Calculated properties

formula & symmetry & case & method & result & measured \\
\hline
Pt₂ZnGe₂ & P-3m1, #164 & (0001) surface plane, 10.3 Å film & r2SCAN+SOC & E_surf 0.5 J/m2 & - \\
Co₂CuAl₂ & I4/mmm, #139 & - & OFR2 & electronic density of states near the Fermi level (within about 0.4 eV) 0.665 states/eV per atom; spin polarization near the Fermi level -49.49 %; maximum atom-resolved spin moment 1.272 μ_B & - \\
VCdI4 & C2/m & sheet, 1 layer & HSE06+D3 & cleavage energy 0.1 J/m2 & - \\
Au2AgSn4 & R-3m & - & r2SCAN & electronic density of states near the Fermi level (within about 0.2 eV) 0.386 states/eV per atom & - \\
stannite Cu₂HgGeS₄ & I-42m, #121 & Br replacing S, 1 in 16 & HSE06 & calculated width of the largest electronic gap close to E_F 0.678 eV; calculated energy of the lowest unoccupied state relative to the highest occupied state 0.000 eV & undoped Cu2HgGeS4 (high-temperature orthorhombic, Pmn21): band gap 1.6 eV \\
TiNbSb & I4mm, #107 & (100) surface plane, 3.5 Å film & r2SCAN & E_surf 1.7 J/m2 & - \\
wurtzite-stannite copper zinc silicon selenide & - & Au replacing Cu, 1 in 8 & r2SCAN & substitution energy 0.9 eV & - \\
TiAl₇ & C2/m, #12 & - & SCAN+rVV10 & electronic density of states near the Fermi level (within about 0.4 eV) 0.468 states/eV per atom & - \\